DFT results

Task: estimate the r²SCAN+rVV10 result for the etch step (*O)Si(CH3)3 + HF(g) → *OH + SiF(CH3)3(g) (HF breaking the last Si-O back bond) on α-cristobalite SiO2(101) surface with 2.4 trimethylsiloxy groups/nm² and 2.4 OH/nm² (1.63 nm² surface cell).
Answer: length of the O–H bond formed in the reaction, in the product geometry 0.97 Å